Simulation summary

When thermal ALD MoSi₂ (substrate: hexagonal MoSi₂(101̄1), termination: Si, pulse order: Mo(PF₃)₆, SiH₃N(CH₃)₂) (doses: 10 Pa for 2 s then 100 Pa for 10 s, with 5 s purges) is calculated with a mean-field microkinetic model on r²SCAN+rVV10//rev-vdW-DF2 (worse than guessing on published processes) (remark: this model missed its lab check; saturation is unsure, as dense layers rebuild the surface; no growth of MoSi2, with solid Si3N4 favoured; that may be false, as this functional puts deposition too far uphill), the net Mo GPC at 100 °C is 0.00 atoms/nm², the net Si GPC at 100 °C is 0.00 atoms/nm², the net Mo GPC at 200 °C is 0.00 atoms/nm² and the net Si GPC at 200 °C is 0.00 atoms/nm². When thermal-mode ALD of Mo₅Si₃, step 1 MoO₂Br₂, step 2 SiH₄, step 3 H₂, on the Si-terminated Mo₅Si₃(110) growth surface (doses: 10 Pa for 2 s then 100 Pa for 10 s then 100 Pa for 10 s, with 5 s purges) is calculated with a mean-field microkinetic model on optB88-vdW//rev-vdW-DF2 (worse than guessing on published processes) (remark: this model missed its lab check; some by-products' volatility is assumed; saturation is unsure, as dense layers rebuild the surface; no growth of Mo5Si3, with solid SiO2 favoured; that may be false, as this functional puts deposition too far uphill), the net Mo GPC at 400 °C is 0.00 atoms/nm² and the net Si GPC at 400 °C is 0.00 atoms/nm². We ran a mean-field microkinetic model on r²SCAN+rVV10//rev-vdW-DF2 (worse than guessing on published processes) on AB-type thermal ALD of Mo on the Mo(111) surface (A = MoO₂(acac)2, B = CH₃OH) (doses: 10 Pa for 2 s then 100 Pa for 10 s, with 5 s purges, acac: acetylacetonate) (remark: this model missed its lab check; the precursor already loosens a ligand as it lands; the model has no sink for the precursor's carbon, so any that stays limits growth; no growth of Mo, with solid C favoured; that may be false, as this functional puts deposition too far uphill) and found that its net Mo GPC at 100 °C is 0.00 atoms/nm², its net Mo GPC at 300 °C is 0.00 atoms/nm² and its net Mo GPC at 400 °C is 0.00 atoms/nm². When thermal ALD of Mo₂N on Mo/N-terminated β-Mo₂N(001) from MoO₂Br₂, then H₂, then NH₃ (doses: 10 Pa for 2 s then 100 Pa for 10 s then 100 Pa for 10 s, with 5 s purges) is calculated with a mean-field microkinetic model on rev-vdW-DF2 (worse than guessing on published processes) (remark: this model missed its lab check; the model lacks some of a nitride's states, so a lack of growth may be false; saturation is unsure, as dense layers rebuild the surface; by-products leave only because the model's crowding weakens their binding; self-limited growth, off the film's composition; the cycles swing, perhaps falsely, and their mean is taken), the net Mo GPC at 400 °C is 1.6 atoms/nm² and the net N GPC at 400 °C is 1.6 atoms/nm².